* okayamalite (Ca2SiB2O7), ion: Mn2+: r2SCAN+U, scaled to measurement r2SCAN+U-derived photon energy of Mn(II) emission 2.07 eV